crystal & space group & case & method & remark & result \\
\hline
Al3AgNiPt(11-20) surface & No. 156 & d_slab = 4.3 Å & HSE06 & doubtful & density of states within about 0.2 eV of the Fermi level 0.514 states/eV per atom \\
Al2Co3Nb & No. 123 & - & v2-sregTM & - & density of states within about 0.2 eV of the Fermi level 0.489 states/eV per atom \\
Al6NbTi(010) surface & No. 12 & d_slab = 3.8 Å & r2SCAN & - & density of states within about 0.2 eV of the Fermi level 0.769 states/eV per atom \\
InPt2Gd(10-10) surface & No. 194 & d_slab = 7.9 Å & HSE06 & - & density of states within about 0.2 eV of the Fermi level 0.391 states/eV per atom; spin polarisation near the Fermi level -0.02 %; largest spin moment on one atom 7.155 μB \\
RhCa2(101) surface & No. 140 & d_slab = 9.2 Å & PBEsol & - & density of states within about 0.2 eV of the Fermi level 0.669 states/eV per atom \\
In4Ag(110) surface & No. 87 & d_slab = 4.9 Å & mTASK & doubtful: the k-mesh, or the interpolation on it, may be too coarse & density of states within about 0.2 eV of the Fermi level 0.246 states/eV per atom \\
Zr3SiN(100) surface & No. 63 & d_slab = 3.4 Å & HSEsol & - & density of states within about 0.2 eV of the Fermi level 0.666 states/eV per atom \\
Nb3N2 & R-3c & (0001) surface, 10.3 Å film & HISS & - & density of states within about 0.2 eV of the Fermi level 0.498 states/eV per atom \\